Simulation summary

GaAs0.375Sb0.625/GaAs0.5Sb0.5 on InP(001)
functional: HSE06 + spin-orbit coupling
conduction band offset Ec(GaAs₀.₅Sb₀.₅) − Ec(GaAs₀.₃₇₅Sb₀.₆₂₅): -0.045 eV
valence band offset Ev(GaAs₀.₃₇₅Sb₀.₆₂₅) − Ev(GaAs₀.₅Sb₀.₅): 0.139 eV
calculated band gap Eg of GaAs₀.₃₇₅Sb₀.₆₂₅: 0.648 eV
calculated band gap Eg of GaAs₀.₅Sb₀.₅: 0.741 eV

WB/AlSb (001) interface
functional: r²SCAN with HSE06 band edges
remark: this method failed its lab check
electron barrier height: 0.95 eV
hole barrier height: 0.62 eV

TiO2-terminated SrTiO₃ (001)–Pt (001) interface
functional: r²SCAN+rVV10
remark: this method failed a lab check: a work of adhesion's change between two substrates
work of separation: 1.53 J m-2
adhesion energy Wad (capped at twice the metal's surface energy): 1.53 J m-2
contact angle: 113 degrees

tetragonal TiAl₃ (001) contact on orthorhombic BaNb₂O₆ (021)
functional: r²SCAN+rVV10 with HSE06 band edges
remark: this method failed a lab check: a barrier's change between two metals on one substrate
electron barrier height: 0.30 eV
hole barrier height: 4.04 eV

P42/mnm IrO2(101) on Fm-3m Li2O(111)
functional: r²SCAN+rVV10
remark: this method failed a lab check: work of separation
work of separation: 1.29 J m-2

AlB2-type YbSi₂ (112̄0)/InSe (0001) (P6̄m2)
functional: r²SCAN+rVV10
shortest nearest-neighbor distance across the interface: 3.07 angstrom
interfacial dipole energy: -0.29 eV

Fd-3m LaMg2(100) on P4/nmm LaOBr(001)
functional: r²SCAN+rVV10
remark: this method failed a lab check: work of separation
work of separation: 0.34 J m-2

4H-SiC covered by Sm₀.₈Zr₀.₂O₁.₁₆N₀.₂₉
functional: dielectric-dependent PBE0
remark: a learned potential made the glass; 4f levels left out
calculated insulator band gap: 4.072 eV